DFT results

When tetragonal CoAg2Cu in P4mm, No. 99 is calculated with MACE-MPA-0 (machine-learned potential), the wavenumber of the lowest-lying optical phonon at the Brillouin zone centre (negative if imaginary) is 77.95 cm-1.
We ran PBEsol on rhombohedral ordered GaP0.2As0.8 in R3m, No. 160 and found that its wavenumber of the lowest-lying optical phonon at the Brillouin zone centre (negative if imaginary) is 44.05 cm-1.